formula & case & method & remark & reaction energy of ligand uptake [eV] \\
\hline
fluorine-terminated m-HfO2(-111) with a F surface density of 18.3 nm⁻² & reaction Hf(CF3COO)2* + F* + CF3COOH(g) → Hf(CF3COO)3* + HF(g) at a top Hf atom (originally bonded to 6 F; already out on the surface, 6.3 Å from its lattice site), with surface reconstruction, 1.31 nm² surface cell & RPBE//r2SCAN+rVV10 & not checked against measurements; includes a rearrangement of the surface; the surface has many rebuilt forms, and lower ones may exist; the surface is metastable, as it has a lower form & 0.57 \\